DFT results

tetragonal zirconia (101) on a trigonal CaZn₂As₂ (0001) substrate; r²SCAN+rVV10; work of separation: 0.715 J m-2; shortest film–substrate distance: 2.03 Å; dipole potential step across the interface: -0.447 eV